DFT results

Crystal	Symmetry	Theory	Refractive index at long wavelengths	Electronic permittivity	Refractive index at 589 nm	Birefringence at long wavelengths	Birefringence at 589 nm	Onset of direct absorption at 1 per μm [eV]
AgCr2PaO8	I-4m2	r2SCAN shifted to the HSE06 gap	2.40	5.76	2.62	0.013	0.059	2.40